Task: estimate the rev-vdW-DF2 result for the decomposition of CHCCHCHC* into CCHCHC* + CH* on the Si-terminated (021) facet of TiSi2 in the C49 structure (cell axes a < c < b) (remark: the barrier may be too low, as DFT didn't follow the whole path).
Answer: C–C distance at the transition state (breaking bond) 2.32 Å, magnitude of the imaginary frequency at the transition state in the rigid-slab approximation 52 1/cm, net adsorbate charge at the transition state from Bader analysis -3.80 e and ZPE correction to the forward barrier -0.09 eV

Q: What does ωB97M-V/SMD//B3LYP-D4 give for the oxidative attack of the HO2⁻ ion in water on the Si–Si bond of SiH(OH)-Si at a (100)-type edge of the hydrogen-terminated Si10 cage model of silicon (3 extra explicit H2O, [etchant] = 1 M, multistep oxidation pathway) (remark: this method missed its lab check)?
A: The activation free energy at 25 °C (largest rise from the reactants or any earlier minimum) is 38.4 kJ/mol, the log₁₀(k_TST/s⁻¹) per bond (25 °C, [etchant] = 1 M) is 6.1 and the Eyring log(k2/M⁻¹ s⁻¹) per bond at 25 °C and infinite dilution is 8.8.

Q: What does ωB97M-V//ωB97X-D3(BJ) give for gaseous YH2 (name: yttrium dihydride)?
A: The Y(5s) character of the attached electron's orbital at the anion's equilibrium geometry is 52 %, the Y(4d) character of the attached electron's orbital at the anion's equilibrium geometry is 20 %, the H(1s) character of the attached electron's orbital at the anion's equilibrium geometry is 8 %, the fraction of the excess-electron orbital not spanned by the occupied free-atom shells at the anion equilibrium geometry is 21 % and the r_rms of the extra electron's orbital in the relaxed anion is 2.6 Å.

Q: What does DD-r2SCAN give for a F vacancy (V(F)) in fluorite CaF2 (ground-state configuration in each charge state) (remark: the supercell may bias an open shell's anisotropy; not checked against measurements)?
A: The rate of change of formation energy with (001) in-plane biaxial tensile strain at charge 0 is -11 meV/% and the slope of defect formation energy vs. axial tensile strain, uniaxial stress in the [110] direction, q = 0 is -3 meV/%.